PBEsol+DMFT gives Fe2Te [Cmcm] a largest lasting moment of a d shell in the paramagnet of 0.486 μB, a largest instantaneous moment of a d shell of 1.917 μB and a mass enhancement of the quasiparticles of 1.688.